Calculations on the aqueous reaction of water with the SiGe model cluster GeH(GeH3)2-SiH3 that breaks the Ge–Si bond (direct mechanism in pure water, no adduct, 3 extra explicit H2O, alternative to the lowest-energy path found) with PBE0-D3(BJ)/SMD//B3LYP-D4 (remark: this method missed its lab check; ωB97M-V's barriers for Ge and SiGe are far above those from measured etch rates) yield a ΔG‡ at 25 °C (maximum rise in G from the reactants or any prior minimum) of 197.6 kJ/mol.
Calculations on one NH3 molecule on free-standing nanoporous graphene (one C6 ring removed, 6 pore-edge C atoms replaced by N) with RPBE-D3(0) on r2SCAN+rVV10 geometries (remark: r2SCAN+rVV10 missed its lab check on the few such cases measured; partly strain, at r2SCAN+rVV10's lattice constant) yield a permeation TS energy (gas-phase reference) of 0.165 eV and a ΔE‡ for passage through the sheet from the physisorption well of 0.53 eV.
With HSE, we obtain for an O vacancy near the interface of amorphous Al2O3 on amorphous InGaZnO4 (2.0 Å into the amorphous Al2O3 from interface 1, at a site bonded to 2 Al + 1 In) (remark: one site in one model; one charge is only metastable; a lower structure may be missing; this method missed its lab check) an E(+2/0) − EV, with EV of amorphous Al2O3 of 2.60 eV and a (+2/0) charge transition level below the CBM of amorphous Al2O3 of 2.84 eV.
With GGA-PBEsol, we obtain for Hf0.5Zr0.5O2 (polar orthorhombic Pca2₁) doped with Gd on 6.25% of the cation sublattice and charge-balanced by vacancies on 1.56% of O sites (one Hf15Zr15Gd2O63 quasi-random supercell as a single-domain (001) film, equibiaxial strain of 0%, Voigt axes set with 1 on the long axis and 3 on the polarization vector counted from the fluorite structure) (remark: not checked against measurements) a C11 of 357 GPa, a C22 of 367 GPa, a C33 of 362 GPa, a C23 of 124 GPa, a C13 of 115 GPa and a C12 of 145 GPa.
With HSE, we obtain for an O atom (bonded to 1 C at 1.48 Å and 1 Si at 1.69 Å with an angle of 120°; 5.1 Å from the defect's centre; 0.6 Å into the amorphous SiO2 from the interface at the C face (000-1) of 4H-SiC) at an O vacancy (charge 0; 1.7 Å into the amorphous SiO2 from the interface at the C face (000-1) of 4H-SiC) in a stack of SiO2 on the polar faces of 4H-SiC (remark: one small model of the interface) a ground-state O partial charge from intrinsic atomic orbitals of -0.66 e.
With harmonic transition-state theory on RPBE//rev-vdW-DF2, we obtain for the reaction Mo(NH3)Cl4* → MoCl4* + NH3* on Mo/N-terminated β-Mo2N(001) (remark: the program warned about an electronic state; only an estimate, as no saddle converged) a log10 kb (s⁻¹ per site, unit coverages) at 300 °C of 6.8.
Calculations on the reaction Hf(MeCp)2Me2 → Hf(MeCp)2Me* + Me* (Hf(MeCp)2Me2 = dimethylbis(methylcyclopentadienyl)hafnium) on hydroxylated monoclinic ZrO2 (-111) surface with a bridging OH density of 4.5 nm⁻² (1.33 nm² surface unit cell) with HSE06-D3(BJ)//r2SCAN+rVV10 (remark: r2SCAN+rVV10 missed its lab check on barriers) yield a barrier height measured from the adsorbed state of 0.53 eV and an ETS relative to the separated reactants of -0.83 eV.
Calculations on Hf(OtBu)4 adsorbed on W(110), with half a layer of O in threefold hollows (2×1) (coverage 0.59 per nm², reacted: split into HfC12H27O3 (on O) and C4H9O (on W), 1 Hf-O bond opened) with r2SCAN+rVV10 (remark: not checked against measurements; other products may be lower) yield an adsorption energy of the reacted state relative to the gas-phase molecule (negative if exothermic) of -1.99 eV.
Calculations on F replacing N in the TiN(001) / a-HfO2 / TiN(001) stack with 5.2 O atoms per nm² in excess (outermost electrode layer at interface 1, site coordinated by 1 Hf + 5 Ti, 8.6×10¹³ cm⁻²) with r²SCAN (remark: one site in one model; includes another atom's leaving its site) yield a length of the shortest bond formed by the F atom, with Ti of 2.23 angstrom and a net atomic charge of F from Bader analysis of -0.84 e.
Calculations on the Gd_{In} defect in indium arsenide with r2SCAN+rVV10 yield a net atomic charge of Gd from Bader analysis, defect charge state 0 of 1.68 e.
With scalar-relativistic Hartree-Fock, we obtain for an isolated pair of neutral Mn and Cs atoms (lowest electronic state found, relative to the separate atoms) (remark: not checked against measurements) an interatomic potential energy U(r) at r = 1.3 Å of 56.41 eV, an interatomic potential energy U(r) at r = 1.4 Å of 40.09 eV, an interatomic potential energy U(r) at r = 1.5 Å of 29.03 eV, an interatomic potential energy U(r) at r = 1.6 Å of 21.59 eV, an interatomic potential energy U(r) at r = 1.8 Å of 12.72 eV and an interatomic potential energy U(r) at r = 2 Å of 8.013 eV.
Calculations on gaseous W(CO)(PH3) (name: carbonyl(phosphine)tungsten) with ωB97M-V//ωB97X-D3(BJ) yield a spin degeneracy of the electronic ground state of 3.